First-principles data

formula, space group, system, theory, remark, top zone-centre optical mode [cm-1]
Nb3W, Pm-3n, [001]–[110] shear strain: +2.25%, PET-OMat-S (machine-learned potential), without LO-TO splitting, 297
SrMg7O8, P3m1, -, DFT-PBEsol, without LO-TO splitting, 582